{"formula": "Cl in place of one N atom 2.4 Å below the N-terminated ε-TaN(10-11) surface", "xc": "BEEF-vdW on rescaled rev-vdW-DF2 geometries", "remark": "the same calculation in rev-vdW-DF2 missed its lab check on pure metals; metastable, as the impurity lies over 1 eV lower away from the site", "substitution energy (Cl taken from gaseous HCl minus ½ H2, N returned to gaseous NH3 minus 3/2 H2) [eV]": 5.51, "energy of the impurity at this site relative to the same kind of site 4.8 Å deep (negative means more stable here) [eV]": -0.29}
{"formula": "the aqueous oxidation of the Si-Sn bond of SiH2(OH)-SnH3 (a cluster model of SiGeSn) by peracetic acid", "case": "3 further explicit waters, etchant at 1 mol/L, an alternative to the lowest path found, multistep oxidation", "xc": "r²SCAN-D4/SMD//B3LYP-D4", "remark": "this method missed its lab check; the vibrations don't confirm a saddle", "activation free energy at 25 °C (largest rise from the reactants or any earlier minimum) [kJ mol⁻¹]": 60.8}
{"formula": "freestanding Hf0.5Zr0.5O2 membrane with (100) faces and 6 cation layers, derived from the monoclinic P21/c polymorph", "case": "Hf and Zr in alternate planes, with 1 × (O replaced by 2 F) on each face per 27 Å² cell", "xc": "r²SCAN+rVV10", "remark": "not checked against measurements", "cation layer 1–2 spacing change vs. bulk (layer 1 on the higher-E_vac side) [%]": 1.4, "cation layer 2–3 spacing change vs. bulk (layer 1 on the higher-E_vac side) [%]": 0.2, "cation layer 3–4 spacing change vs. bulk (layer 1 on the higher-E_vac side) [%]": 0.0, "cation layer 4–5 spacing change vs. bulk (layer 1 on the higher-E_vac side) [%]": 0.1, "cation layer 5–6 spacing change vs. bulk (layer 1 on the higher-E_vac side) [%]": 1.0}
{"formula": "Al2O3", "sg": "R-3c", "case": "corundum-type structure, in compression along [0001], other stresses relaxed", "xc": "PBEsol", "true stress in compression at 0.8% strain [GPa]": 3.41, "true stress in compression at 2% strain [GPa]": 8.57, "true stress in compression at 4% strain [GPa]": 17.2, "true stress in compression at 6% strain [GPa]": 25.8, "true stress in compression at 8% strain [GPa]": 34.4, "true stress in compression at 10% strain [GPa]": 43.2}
{"formula": "4H-carborundum", "case": "Ba_Si center, 4H polytype, quasi-cubic (k) Si site, charge -2", "xc": "r2SCAN", "Ba-C bond length (3 nearest C atoms) [Å]": 2.41, "Ba–C bond-stretching stiffness for each of the 3 C atoms closest to Ba [eV/Å²]": 9.0, "distance between Ba and its 4th closest C neighbour [Å]": 2.49, "spring constant along the line from barium to the 4th closest carbon atom [eV/Å²]": 8.0}
{"formula": "gaseous AuMe", "case": "name: methylgold", "xc": "ωB97X-D3(BJ)", "zero-point energy correction [eV]": 0.977, "lowest harmonic frequency [cm-1]": 568, "highest harmonic vibrational frequency [cm-1]": 3180}
{"formula": "polar Pca2₁ phase of HfO2 with 3.12 cat.% Y and 3.12 cat.% Nb", "case": "stress-free, one quasi-random Hf30YNbO64 cell, uniform polarization reversal with oxygen crossing the cation planes, through Pbcm", "xc": "PBEsol", "remark": "the same calculation in r2SCAN+rVV10 missed its lab check; real films switch at far lower fields", "intrinsic switching field from the maximum slope of the energy path, forward [MV/cm]": 19.5, "intrinsic coercive field for backward switching, from the steepest slope of the energy path [MV/cm]": 20.8}
{"formula": "gas-phase reaction Fe(CO)4(PH3) → Fe(CO)3(PH3) + CO", "xc": "a collision-limit estimate on ωB97M-V//PBE0-D3(BJ)", "remark": "not checked against measurements; unsure, as CCSD(T) disagrees; a ground state's spin is unsure", "common logarithm of an upper bound on the high-pressure-limit rate constant in s⁻¹ at 200 °C": 6.1, "common logarithm of an upper bound on the high-pressure-limit rate constant in s⁻¹ at 300 °C": 8.5, "common logarithm of an upper bound on the high-pressure-limit rate constant in s⁻¹ at 400 °C": 10.1}
{"formula": "CuInPt2", "sg": "P4/mmm", "xc": "RPBE", "remark": "not checked against measurements", "ρ₀λ product along a (constant mean free path approximation) [×10⁻¹⁶ Ω m²]": 19.2, "ρλ along the c axis at constant λ [×10⁻¹⁶ Ω m²]": 12.1, "ρλ averaged over directions at constant λ [×10⁻¹⁶ Ω m²]": 16.1}
{"formula": "amorphous InGaZnO_x (In/Ga/Zn molar ratio 3/1/2)", "case": "O atom (bonded to 3 In and 1 Zn at 1.96 to 2.27 Å), defect-free, quenched sample 1", "xc": "r²SCAN with semicore states", "remark": "such values missed their lab check; a learned potential made the glass", "¹⁷O quadrupolar coupling constant C_Q [MHz]": -1.20}
{"formula": "gaseous InMe2(OH2)", "case": "name: aquadimethylindium", "xc": "B2GP-PLYP-D3(BJ)//ωB97X-D3(BJ)", "remark": "not checked against measurements", "ionization energy without geometry relaxation [eV]": 6.38, "adiabatic ionization energy [eV]": 5.10, "vertical EA [eV]": 0.54, "electron affinity (adiabatic, anion in loosely held pieces) [eV]": 1.36, "vertical detachment energy (VDE) of the anion as a loosely bound fragment complex [eV]": 1.87}
{"formula": "CH2NH/HfSi(210) (Si termination, lattice parameters b < c < a)", "xc": "rev-vdW-DF2", "remark": "this method missed its lab check", "adsorption energy ΔE_ads (exothermic negative) [eV]": -1.88, "formation energy relative to CH4(g), NH3(g) and H2(g) [eV]": 0.53}
{"formula": "amorphous Ga2O3", "case": "Ga atom (neighbours O at 1.78, 1.89 and 1.92 Å; nearest metal Ga at 2.97 Å; 1.65 Å from the defect) with the most spin in its sphere at an O vacancy (charge +1; the missing O was bonded to 4 Ga; nearest metals Ga at 1.7 Å, Ga at 2.1 Å, Ga at 2.2 Å, Ga at 2.3 Å and Ga at 3.3 Å)", "xc": "r2SCAN", "remark": "a learned potential made the glass; this form is never the stable one in HSE06", "site-projected s spin magnetisation (PAW sphere) [electrons]": 0.140, "α minus β p-electron population in the atom's PAW sphere [electrons]": 0.123, "d spin density integrated over the atom's PAW sphere [electrons]": 0.002}
{"formula": "β-Si3N4", "sg": "P63/m", "case": "Sb on Si's site, charge 0, spin 1/2, about Cs symmetry, nucleus: N with 3 Si at 1.71 to 1.74 Å, 4.54 Å from the atom with the most spin, mean of 2 alike", "xc": "HSE06", "remark": "this charge is never the stable one", "¹⁴N Fermi contact hyperfine constant [MHz]": 4.88, "axial part b of the ¹⁴N hyperfine interaction (A∥ = a_iso + 2b) [MHz]": 0.42, "¹⁴N nuclear quadrupole coupling constant [MHz]": -2.08, "asymmetry parameter η": 0.38, "site spin magnetisation (Voronoi-cell integration) [electrons]": 0.009, "l = 0 projected spin population in the atom's PAW sphere [electrons]": 0.002}
{"formula": "bis(bis(trimethylsilyl)amido)germanium adsorbed on bare Cu(111)", "case": "coverage 0.67 per nm², intact", "xc": "r²SCAN+rVV10", "Bader charge on the adsorbate (net, positive for electron loss) [e]": -0.08, "ΔΦ [eV]": -0.82}
{"formula": "antipolar Pbca ZrO2 co-doped with 12.5% Ga on the cation sublattice and 6.25% F on the anion sublattice", "case": "stress-free, one quasi-random Zr28Ga4O60F4 cell", "xc": "HSE06 on r²SCAN+rVV10 geometries", "remark": "not checked against measurements", "energy relative to the polar orthorhombic Pca2_1 phase [meV per formula unit]": 21.7}
{"formula": "the gas-phase reaction GeH2(PH3) → GeH2 + PH3", "xc": "PBE0-D3(BJ)", "remark": "not checked against measurements", "BDE at 298 K [kJ mol⁻¹]": 100.0, "molar reaction entropy Δ_rS_m at 298 K and 1 bar [J/(mol K)]": 132}
{"formula": "clean NiSi(010) slab (Miller indices referred to the Pnma cell with b shortest)", "case": "surface Si atom (bonded to 4 Ni and Si, and to O of the adsorbate; 0.1 Å above the adsorbate-free surface's top heavy atom; one of 2 alike) beside intact adsorbed Mo(CO)6, coverage 0.89 per nm²", "xc": "RPBE ΔSCF on r²SCAN+rVV10 geometries", "remark": "its lab check passed, but had no case like this; the thin slab distorts; the surface is metastable, as it has a lower form; at best metastable, as a reacted form is lower; a bond of the surface opens", "binding energy of the Si 2p3/2 photoemission line (zero at the Fermi level, calibrated using one measured line) [eV]": 99.89, "Si 2p3/2 binding energy shift relative to the substrate peak [eV]": 0.21}
{"formula": "TiN(111) with θ(O) = 1 at the next N sites and θ(H) = 1/3 on top of the O", "case": "reaction O-H* + Mo(cht)(CO)3 → O-Mo(CO)3(cht·H)* (Mo(cht)(CO)3 = tricarbonyl(cycloheptatriene)molybdenum), 0.93 nm² cell, gas at 10 Pa", "xc": "transition-state theory on r²SCAN+rVV10", "remark": "this method missed its lab check on sticking probabilities; a higher saddle may lie on the way; a lower path may exist; crowded by its periodic images; with estimated vibrations", "Arrhenius E_a of the reaction from the adsorbed state at 250 °C [eV]": 1.30, "log10(A / s⁻¹) for the reaction from the adsorbed state at 250 °C": 13.3, "log10 of the rate constant from the adsorbed state in s⁻¹ at 250 °C": 0.8, "log10 of the forward rate per site in s⁻¹ at 250 °C, ignoring the reverse reaction": -4.8}
{"formula": "Mn(OH)⁻ formation through loss of neutral OH in DEA to gaseous Mn(OH)2", "xc": "CCSD(T)//ωB97X-D3(BJ)", "remark": "not checked against measurements", "thermodynamic threshold (T = 0 K) [eV]": 3.43}
{"formula": "a-In-Ga-O (cation ratio In:Ga = 2:1)", "case": "In atom (neighbours O at 2.08, 2.12, 2.13, 2.27, 2.34 and 2.38 Å; H at 2.12 Å; nearest metal Ga at 3.07 Å; 2.12 Å from the defect) at interstitial H (charge 0; as H on metal; nearest metals In at 2.1 Å, Ga at 2.7 Å, In at 2.8 Å, In at 3.2 Å and Ga at 3.2 Å)", "xc": "LAK on r²SCAN geometries", "remark": "a learned potential made the glass; the structure isn't a minimum in HSE06; this form is never the stable one in HSE06", "site-projected s spin magnetisation (PAW sphere) [electrons]": -0.007, "α minus β p-electron population in the atom's PAW sphere [electrons]": 0.000, "d spin density integrated over the atom's PAW sphere [electrons]": 0.009}
{"formula": "MoOBr3 adsorbed on O-precovered Mo(110) with 8.0 O atoms per nm²", "case": "1.12 nm² cell", "xc": "rev-vdW-DF2", "remark": "the layer rearranges into a higher form than its reference, and a lower one may exist", "shortest adsorbate-surface Mo-Mo bond length [Å]": 2.52, "closest Br(ads)–Mo(surf) contact [Å]": 2.71, "closest O(ads)–Mo(surf) contact [Å]": 2.07, "longest intra-adsorbate Mo-Br bond length [Å]": 2.71, "intra-adsorbate Mo–O bond length [Å]": 2.12}
{"formula": "the reaction Ni(EtCp)2(g) + 6 Al(CH3)2Cl(g) → NiAl3(s) + 3 Al(CH3)Cl2(g) + 23/7 cyclo[C(CHCH3)CHCHCHCH](g) + 131/14 H2(g)", "xc": "ωB97M(2) with measured sublimation enthalpies and rev-vdW-DF2's formation energy of the solid", "remark": "the same calculation in ωB97M-V missed its lab check", "298 K reaction enthalpy [eV]": 6.04}
{"formula": "F-43m SiGe containing 2.2×10²⁰ cm⁻³ of In_Ge defects (0.926% of Ge sites)", "case": "ordered alloy, periodic array of neutral dopants, at the undoped r2SCAN lattice, no spin-orbit coupling", "xc": "LAK on r²SCAN geometries", "remark": "not checked against measurements", "E_v(doped) − E_v(undoped) for the lowest sublevel of the split edge [eV]": -0.416, "spectral weight in the lowest-energy level arising from valence band edge splitting [%]": 8, "valence band edge shift due to doping (second split component from the bottom) [eV]": 0.070, "second-lowest-sublevel spectral weight of the split valence band edge E_v [%]": 91}
{"formula": "amorphous InGaZnO_x (In/Ga/Zn molar ratio 1/1/2)", "case": "O atom (bonded to 1 Ga and 3 Zn; 3.68 Å from the defect) at an O vacancy holding two H (charge 0; as two H on metals; the missing O was bonded to 1 In, 1 Ga and 2 Zn; nearest metals In at 1.9 Å, Zn at 2.4 Å, Zn at 2.4 Å, Ga at 2.7 Å and Zn at 3.4 Å)", "xc": "HSE06 on r²SCAN geometries", "remark": "such values missed their lab check; a learned potential made the glass; includes a lasting rearrangement of the glass", "¹⁷O quadrupolar coupling constant C_Q [MHz]": -2.37}
{"formula": "BaGe3Mg4", "sg": "P4/mmm", "case": "r2SCAN structure", "xc": "HSE06 + Boltzmann transport with a constant mean free path", "remark": "not checked against measurements; its Fermi surface is small, so slight doping could change this greatly", "three-axis-averaged transverse orbital Δρ/ρ(0) at Bℓ = 100 T nm (ℓ the mean free path) [%]": 4.7, "three-axis-averaged transverse orbital Δρ/ρ(0) at Bℓ = 1000 T nm (ℓ the mean free path) [%]": 180, "orbital Δρ_∥/ρ_0 averaged over three axes at Bℓ = 100 T·nm [%]": 0.20, "orbital Δρ_∥/ρ_0 averaged over three axes at Bℓ = 1000 T·nm [%]": 1.3}
{"formula": "HfF4(100) with an extra HfF4 formula unit", "case": "reaction Hf* + 4 F* + SiBr4(g) → HfF3Br(g) + SiFBr3(g) at the added Hf atom (originally bonded to 6 F), 1.52 nm² cell", "xc": "ωB97M-V//r²SCAN+rVV10", "remark": "r2SCAN+rVV10 missed its lab check on which materials etch", "total reaction energy per atom removed [eV]": 1.81}
{"formula": "reaction cyclo[C(CHCH3)CHCHCHCHCH]* → cyclo[C(CHCH2)CHCHCHCHCH]* + H* on Ru(0001) precovered with 2.0 CN per nm²", "case": "1.02 nm² cell", "xc": "harmonic transition-state theory on RPBE//rev-vdW-DF2", "base-10 logarithm of the forward reaction rate constant in s⁻¹ at 200 °C": 5.3, "base-10 logarithm of the forward reaction rate constant in s⁻¹ at 300 °C": 6.6, "base-10 logarithm of the forward reaction rate constant in s⁻¹ at 400 °C": 7.6, "log10 of the backward rate constant in site⁻¹ s⁻¹ at 300 °C and unit coverages": 4.9}
{"formula": "amorphous HfO2 film surface carrying 6.7 fluorine atoms per nm²", "case": "reaction HfBr3* + F* + SiBr4(g) → HfBr4* + SiFBr3(g) at a top Hf atom (originally bonded to 5 F and 1 O), 1.19 nm² cell", "xc": "ωB97M-V//r²SCAN+rVV10", "remark": "not checked against measurements; a state may be metastable; one patch of a glass that a learned potential made; the surface is metastable, as it has a lower form", "energy change on ligand uptake [eV]": -0.33}
{"formula": "Σ31 (7-32)[11-2] symmetric tilt grain boundary in CsCl-type IrAl", "xc": "r2SCAN", "radius of the largest interstitial hole, to the nearest nucleus [Å]": 2.28}
{"formula": "unsupported w-ZnO(11-20) film (P6_3mc, 14 cation layers)", "case": "bare", "xc": "r²SCAN+rVV10", "remark": "not checked against measurements", "avg. cation Bader charge, cation layer no. 7 from surface, avg. of both faces [e]": 1.27}
{"formula": "H-terminated Si(100)-(2×1) with one H per dimer atom", "case": "reaction Si-H* + MoCl5 → Si-Cl* + MoHCl4 (ligand's swap with surface hydrogen), 1.18 nm² cell", "xc": "r²SCAN+rVV10", "d(Si-Cl) of the new bond, product [Å]": 2.08}